A neutral In interstitial in MgZr5In6 (P-1) (24-atom cell) was studied in DFT (r2SCAN), where its density of states within about 0.4 eV of the Fermi energy equals 0.510 states/eV per atom.
SnSb₂Te₄ (R3̄m) was studied in hybrid DFT (HSE06), where its calculated largest spacing between adjacent energy levels near the Fermi level equals 0.534 eV and its calculated E_LUMO − E_HOMO equals 0.534 eV.